Simulation summary

1. surface step Ru(acac)3* → Ru(CH3C(O)CHC(CH2)O)(acac)2* + H* on a slab of Ru(0001) carrying 5.7 preadsorbed CO per nm², 1.59 nm² cell, acac: acetylacetonate: r2SCAN+rVV10//rev-vdW-DF2 (remark: the same calculation in rev-vdW-DF2 missed its lab check on clean surfaces' barriers) intrinsic activation energy of the surface step, from the adsorbed reactant 0.29 eV, ΔΔE_TS (covered − clean, each vs. gas phase) 0.37 eV